According to DFT-LDA, a TiMoN₂(101̄0) slab (space group P3̄m1) (7.3 Å film) has a surface energy of 2.5 J/m2.
According to GGA-PBEsol, an ordered Ga₀.₅Al₀.₅N(112̄0) slab (space group P3m1) (9.4 Å film) has a surface energy of 2.1 J/m2.
At the MACE-MPA-0 (machine-learned potential) level, a chalcopyrite zinc tin diarsenide(110) slab (space group I4̄2d) (8.3 Å film) shows a surface energy of 0.5 J/m2.
According to GGA-PBE, a CdZnSb₃I(010) slab (space group Cc) (15.0 Å film) (remark: doubtful: it includes the strain energy of another functional's geometry) has a surface energy of 0.5 J/m2.
According to SevenNet-l3i5 (machine-learned potential), a Zr₅CN₄(110) slab (space group I4/mmm) (4.6 Å film) has a surface energy of 1.3 J/m2.
At the GGA-PBEsol level, a beta-platinous iodide(010) slab (12.8 Å film) shows a surface energy of 0.5 J/m2.
At the RPBE level, a rutile-type silicon(IV) oxide(001) slab (6.7 Å film) (remark: doubtful: it includes the strain energy of another functional's geometry) shows a surface energy of 2.6 J/m2. As measured, SiO2 (amorphous) has a mean surface energy of 0.259 J/m² (296 K, surface in air, HF solution calorimetry).
At the GGA-PBE level, the (110) surface of TiSiGe (space group F222) (6.3 Å film) (remark: doubtful: it includes the strain energy of another functional's geometry) shows a surface energy of 1.6 J/m2.
At the r²SCAN level, a CaAg(010) slab (space group Cmcm) (5.7 Å film) (remark: doubtful: it includes the strain energy of another functional's geometry) shows a surface energy of 0.6 J/m2.
At the GGA-PBEsol level, a cubic indium mononitride(110) slab (7.1 Å film) shows a surface energy of 1.4 J/m2.
According to GGA-PBE, the (111) surface of L12 AlCu3 (space group Pm-3m) (4.3 Å film) has a surface energy of 1.2 J/m2.
According to GGA-PBEsol, the (10-10) surface of LiAgF2 (space group R-3m) (5.1 Å film) has a surface energy of 0.4 J/m2.
At the r²SCAN level, a Fe₄Co(100) slab (space group C2/m) (3.5 Å film) (remark: doubtful: it includes the strain energy of another functional's geometry) shows a surface energy of 3.3 J/m2.
At the GGA-PBE level, an In₂GaP₃(100) slab (space group I4̄m2) (6.1 Å film) (remark: doubtful: it includes the strain energy of another functional's geometry) shows a surface energy of 0.7 J/m2.
According to GGA-PBE, a ZrSi2-type hafnium disilicide(001) slab (5.5 Å film) (remark: doubtful: it includes the strain energy of another functional's geometry) has a surface energy of 1.7 J/m2.
According to r²SCAN, a Cd₃SeS₂(100) slab (space group Imm2) (10.4 Å film) has a surface energy of 0.4 J/m2.
According to MACE-MPA-0 (machine-learned potential), the (10-10) surface of CsCaBr3 (space group P63/mmc) (6.7 Å film) has a surface energy of 0.1 J/m2.
At the SevenNet-0+D3(BJ) (machine-learned potential) level, a titanium orthosilicate(100) slab (space group Cmmm) (9.4 Å film) shows a surface energy of 1.2 J/m2.
According to SevenNet-0 (machine-learned potential), a hexagonal MnCoGe(112̄0) slab (space group P6₃/mmc) (4.1 Å film) has a surface energy of 1.4 J/m2.
At the PET-OMat-S (machine-learned potential) level, an ordered PbS₀.₂₅Se₀.₇₅(110) slab (space group P4/mmm) (9.1 Å film) shows a surface energy of 0.2 J/m2.
At the GGA-PBE level, a theta-aluminum(III) oxide(001) slab (space group C2/m) (10.9 Å film) (remark: doubtful: it includes the strain energy of another functional's geometry) shows a surface energy of 1.5 J/m2. Experiment gives Al2O3 (phase not stated) a mean surface energy of 0.905 J/m² (face).
According to WC, a gallium monophosphide(110) slab (11.7 Å film) (remark: doubtful: it includes the strain energy of another functional's geometry) has a surface energy of 0.9 J/m2. In experiments on it, the surface energy is 1.5 J/m² (single crystal, (110) face, indentation bend fracture).
At the r²SCAN level, an In₃Ga₂P₃As₂(010) slab (space group Imm2) (8.1 Å film) (remark: doubtful: it includes the strain energy of another functional's geometry) shows a surface energy of 0.7 J/m2.
According to PET-OMat-S (machine-learned potential), a CoTi(110) slab (space group Pm3̄m) (12.5 Å film) has a surface energy of 1.7 J/m2.
At the GGA-PBE level, an ordered Na₁.₅Li₁.₅Sb(112̄0) slab (space group P3m1) (5.1 Å film) shows a surface energy of 0.3 J/m2.
According to r²SCAN, an Ag₂GeS₃(100) slab (space group Cmc2₁) (11.7 Å film) (remark: doubtful: it includes the strain energy of another functional's geometry) has a surface energy of 0.2 J/m2.
According to GGA-PBEsol, a beta-gallium mononitride(110) slab (6.4 Å film) has a surface energy of 1.9 J/m2.
At the PBE+U level, a thallium(I) metavanadate(010) slab (space group Pbcm) (21.9 Å film) (remark: doubtful: it includes the strain energy of another functional's geometry) shows a surface energy of 0.2 J/m2.
At the GGA-PBE level, a HfZr₂Ni₃Al₃(010) slab (space group Amm2) (11.9 Å film) shows a surface energy of 2.1 J/m2.
At the GGA-PBE level, the (001) surface of Ta2CrSi6 (space group C222) (6.5 Å film) (remark: doubtful: it includes the strain energy of another functional's geometry) shows a surface energy of 2.3 J/m2.
At the PET-OMAD-S (machine-learned potential) level, the (100) surface of Pb5S2Se2Te (space group I4mm) (8.6 Å film) shows a surface energy of 0.3 J/m2.
According to GGA-PBEsol, a cuprous hydride(101̄0) slab (space group P6₃mc) (7.3 Å film) has a surface energy of 0.6 J/m2.